DFT results

Ba-alloyed SrTiO$_3$ perovskite with 4 Ba on the Sr sublattice per 8 formula units, one quasi-random cell, (001) film at 0% biaxial strain, space group Cc
functional: LDA
remark: not checked against measurements; for one orientation of the dopants
strain energy relative to the stress-free cell: 0.0 meV per formula unit
mean in-plane stress (positive if tensile): 0.1 GPa

Ba-alloyed SrTiO$_3$ perovskite with 3 Ba on the Sr sublattice per 4 formula units, lowest arrangement found, (001) film at -1% biaxial strain, space group Pm
functional: r2SCAN+rVV10
remark: not checked against measurements; functionals give different space groups; for one orientation of the dopants
strain energy relative to the stress-free cell: 5.8 meV per formula unit
mean in-plane stress (positive if tensile): -1.5 GPa

MgO in the rock-salt structure with Be occupying 4 of the 16 Mg sites in the cell, (001)-oriented film epitaxially constrained to the VN lattice, one special quasirandom structure, space group P1
functional: r2SCAN+rVV10
remark: not checked against measurements
strain energy relative to the stress-free cell: 7.0 meV per formula unit
mean in-plane stress (positive if tensile): -4.4 GPa
imposed biaxial strain (positive if tensile): -1.46 %

TiO$_2$ in the rutile structure, P1 film in (101) orientation, strained +3% along both in-plane directions
functional: r2SCAN+rVV10
remark: not checked against measurements
strain energy relative to the stress-free cell: 59.2 meV per formula unit
mean in-plane stress (positive if tensile): 9.0 GPa

rutile TiO2 with 1 Al for Ti and 1 interstitial H in 8 formula units, lowest arrangement found, (101) film clamped to the lattice of RuO2, space group P1
functional: LDA
remark: not checked against measurements; for one orientation of the dopants
strain energy relative to the stress-free cell: 10.5 meV per formula unit
mean in-plane stress (positive if tensile): -3.9 GPa
strain imposed on the film's plane through the basal lattice constant (positive if tensile): -2.40 %
strain imposed on the film's plane through lattice constant c (positive if tensile): 5.62 %

rutile TiO$_2$ supercell (8 formula units) containing 1 oxygen vacancy and 2 Al substituting for Ti, epitaxial (001) film at a biaxial strain of +1%, most stable of the arrangements tested, Cm phase
functional: r2SCAN+rVV10
remark: not checked against measurements
strain energy relative to the stress-free cell: 6.1 meV per formula unit
mean in-plane stress (positive if tensile): 3.0 GPa

perovskite SrTiO3 with 1 Ba for Sr in 4 formula units, (001) film clamped to the lattice of LaNiO3, space group Cmm2
functional: r2SCAN+rVV10
remark: not checked against measurements; for one orientation of the dopants
strain energy relative to the stress-free cell: 108.7 meV per formula unit
mean in-plane stress (positive if tensile): -9.6 GPa
imposed biaxial strain (positive if tensile): -3.02 %

TiO$_2$ in the rutile structure, C2/c phase under (111) epitaxial strain to match MoO$_2$
functional: LDA
remark: not checked against measurements
strain energy relative to the stress-free cell: 83.9 meV per formula unit
mean in-plane stress (positive if tensile): 7.7 GPa
strain imposed on the film's plane through the basal lattice constant (positive if tensile): 5.77 %
strain imposed on the film's plane through lattice constant c (positive if tensile): -5.52 %